DFT results

Bi3 S2 Sb3 Te7 (P1), Se substitutional on Te (site 1 of 7), 1-in-14 replacement / r2SCAN0 / computed largest gap near E_F 1.379 eV / computed electronic gap between occupied and empty levels 1.379 eV
RuIr2Co2, (0001) film, about 10 Å thick (on the ordered crystal's own axes) / DFT-PBEsol / density of states within about 0.2 eV of the Fermi energy 1.547 states/eV per atom / spin polarization near the Fermi level -7.31 % / largest local spin magnetic moment μ_spin 1.254 Bohr magnetons